First-principles data

* Ba8Pt3Au (R-3m): r2SCAN+rVV10 Ba 5d contribution to N(EF) in states per eV per Ba atom 0.69, Pt 5d contribution to N(EF) in states per eV per Pt atom 0.042, Au 5d contribution to N(EF) in states per eV per Au atom 0.017
* Sr2MnN3 (P-1): DFT-HSE06 theoretical band gap 1.74 eV
* C12H18N2S4 (P21/c): r2SCAN+rVV10 shifted to the HSE06 gap refractive index in the long-wavelength limit 1.82, electronic part of the relative permittivity (εel) 3.32, n(589 nm) 1.86, birefringence in the long-wavelength limit 0.273, birefringence Δn at 589 nm 0.305, Abbe coefficient 29
* TiCoIrGe (I-4m2): DFT-r2SCAN mean Bader basin volume V_Bader of Ti 8.8 Å^3, mean Bader basin volume V_Bader of Co 11.9 Å^3, mean Bader basin volume V_Bader of Ir 19.0 Å^3, mean Bader basin volume V_Bader of Ge 13.5 Å^3
* NiSnSb (Pmn21): DFT-r2SCAN Ni–Sb nearest-neighbor distance 2.53 Å, Ni–Sn nearest-neighbor distance 2.58 Å
* Ti4GaGeN2 (P-6m2): DFT-r2SCAN elastic tensor component C11 301 GPa, elastic tensor component C12 95.5 GPa, elastic tensor component C13 122 GPa, elastic tensor component C33 313 GPa, elastic tensor component C44 132 GPa
* RhPd2Ga8 (C2/m): DFT-r2SCAN real permittivity ε′ at 633 nm -7.2, imaginary permittivity ε″ at 633 nm 23
* Hf3Bi (Cmcm): DFT-r2SCAN electronic density of states at the Fermi level N(EF) 0.84 per eV per atom
* KCr3O8 (C2/m): DFT-HSE06 theoretical direct band gap 3.25 eV
* SrMg2PtGa (I4mm): DFT-r2SCAN ΔHf -0.61 eV/atom
* CrTa3Se6 (P6322): DFT-r2SCAN ωp 1.19 eV, √⟨v_F²⟩ 1.84 ×10⁵ m/s, ρλ 76.0 ×10⁻¹⁶ Ω m², plasma frequency along the direction where it is lowest 1.12 eV, largest principal value of ωp 1.23 eV, ρ × λ (best axis) 74.8 ×10⁻¹⁶ Ω m²
* Sc3Co3Zn8 (Immm): DFT-r2SCAN mean Bader charge on scandium atoms 1.55 e, mean Bader charge on cobalt atoms -0.36 e, mean Bader charge on zinc atoms -0.45 e
* Ba4(CN2)N2 (Pnma): DFT-r2SCAN electron DOS mass mde 0.93 m_e, Nc at 300 K 2.2e+19 per cm³, E_CB2 − E_CB1 0.06 eV, hole effective mass 6.5 m_e, effective hole mass for density of states calculations 6.5 m_e, valence band effective density of states Nv at 300 K 4.2e+20 per cm³
* Ag4Al7 (P1): DFT-r2SCAN elastic tensor component C44 41.1 GPa, elastic tensor component C55 31.0 GPa, elastic tensor component C66 34.6 GPa, elastic tensor component C14 3.9 GPa, elastic tensor component C15 9.9 GPa, elastic tensor component C16 -9.0 GPa
* La6RhIr3 (P21/m): DFT-r2SCAN 5d-projected electron count per La site in the occupied bands 2.1, DOS-weighted average of E − EF over occupied La 5d states -2.33 eV, 4f-projected electron count per La site in the occupied bands 0.2, DOS-weighted average of E − EF over occupied La 4f states -2.22 eV, 4d-projected electron count per Rh site in the occupied bands 8.4, DOS-weighted average of E − EF over occupied Rh 4d states -2.09 eV
* Nb12MoAl3 (Pmmm): DFT-r2SCAN mean Bader basin volume V_Bader of Nb 17.6 Å^3, mean Bader basin volume V_Bader of Mo 20.2 Å^3, mean Bader basin volume V_Bader of Al 15.8 Å^3
* Ti6AuZn (Pm-3): DFT-r2SCAN ωp 2.45 eV, √⟨v_F²⟩ 1.88 ×10⁵ m/s, ρλ 16.4 ×10⁻¹⁶ Ω m²
* Bi2FeAlO6 (R3): r2SCAN+U mean Bader basin volume V_Bader of Bi 17.2 Å^3, mean Bader basin volume V_Bader of Fe 7.5 Å^3, mean Bader basin volume V_Bader of Al 3.3 Å^3, mean Bader basin volume V_Bader of O 12.3 Å^3
* Er4Co3Ga16 (P4/mmm): DFT-r2SCAN Er 5d contribution to N(EF) in states per eV per Er atom 0.18, Co 3d contribution to N(EF) in states per eV per Co atom 0.32, Ga 4s contribution to N(EF) in states per eV per Ga atom 0.019, Ga 4p contribution to N(EF) in states per eV per Ga atom 0.11
* Gd5Pt3 (P63/mcm): DFT-r2SCAN magnetization M 4.75 μ_B/atom
* Rb2MgHf2Se6 (C2/m): r2SCAN+rVV10 splitting of the top two valence bands 0.00 eV
* Na3Ni2RuO6 (C2/m): DFT-HSE06 theoretical band gap 1.85 eV
* RbCoPuS3 (Cmcm): DFT-HSE06 theoretical direct band gap 0.96 eV
* C10H10ClNO4 (P21/m): r2SCAN+rVV10 conduction-band effective mass 7.40 m_e
* C10H12ClNO3 (P21): r2SCAN+rVV10 splitting of the top two valence bands 0.00 eV
* ScNiAl5 (P4/mmm): DFT-r2SCAN avg. Im ε_inter for λ from 800 to 2500 nm 17
* RbBePO4 (Pna21): DFT-r2SCAN theoretical direct band gap 5.96 eV
* Co2FeSe4 (C2/m): DFT-HSE06 theoretical band gap 0.20 eV
* BaMg5Pd2 (Immm): DFT-r2SCAN Ba 5d contribution to N(EF) in states per eV per Ba atom 1.09, Pd 4d contribution to N(EF) in states per eV per Pd atom 0.12
* PrAuGe (P63mc): DFT-r2SCAN ωp 2.21 eV, √⟨v_F²⟩ 3.92 ×10⁵ m/s, ρλ 49.2 ×10⁻¹⁶ Ω m², plasma frequency along the direction where it is lowest 1.54 eV, largest principal value of ωp 2.48 eV, ρ × λ (best axis) 40.5 ×10⁻¹⁶ Ω m²
* C10H16O2 (P21): r2SCAN+rVV10 atomic volume 7.7 Å3/atom
* Cs3PuCl7 (Cm): r2SCAN+U width of the fully spin-polarized energy window below the VBM 0.02 eV, conduction band edge splitting ΔEc between spin channels 1.05 eV